Simulation summary

gas-phase dissociation EtCOMe → CH3C(O)CH2 + CH3, parent molecule: 2-butanone by ωB97M-V//ωB97X-D3(BJ) (remark: not checked against measurements) => BDE at 0 K 3.58 eV
gas-phase dissociation SbCl2(NMe2) → SbCl(NMe2) + Cl by ωB97M-V//ωB97X-D3(BJ) (remark: not checked against measurements) => BDE at 0 K 3.50 eV